Simulation summary

Formula  Symmetry  System  Theory  Remark  WF [eV]
(110)-oriented Fe5Co3PdNi surface  P4mm, no. 99  film thickness 5.7 Å  HISS  -  4.7
(110)-oriented LaSc2In3 surface  P4/mmm, no. 123  film thickness 10.2 Å  DFT (r2SCAN)  -  3.4
(11-20)-oriented Ti2InN surface  R3m, no. 160  film thickness 9.1 Å  DFT (r2SCAN)  -  3.5
PtNb2Te6  C2/m  sheet, 2 layers  DFT (r2SCAN)  -  4.8
(001)-oriented Mg2LaY2 surface  Cmcm, no. 63  film thickness 8.2 Å  hybrid DFT (HSE06)  -  3.3
ScAlGe  Cmcm  (010) surface, 19.6 Å film  DFT (r2SCAN)  -  2.9
(110)-oriented PbNbF6 surface  Fm-3m, no. 225  film thickness 9.4 Å  hybrid DFT (HSE06)  -  3.3
(100)-oriented Mg2LaPd surface  Cmcm, no. 63  film thickness 10.7 Å  r²SCAN+SOC  -  3.2
(0001)-oriented BaPb3 surface  R-3m, no. 166  film thickness 22.6 Å  DFT (r2SCAN)  -  3.1
IrGeSe  -  (001) surface slab, slab thickness of about 14 Å, indexed in the ordered cell, Se atoms nearest the surface replaced with S  DFT (LDA)  -  5.0
(010)-oriented FePdSb4 surface  P21/c, no. 14  film thickness 12.7 Å  TM  doubtful: the cells may differ in a second way, such as a distortion that only some of them made, so their differences needn't come from the stated change  4.3
PtAg5  -  (10-10) surface slab, thickness ≈ 13 Å, indexed as {11-20} in the underlying hexagonal cell, Cu substituted for the outermost Ag  hybrid DFT (HSE06)  doubtful  4.4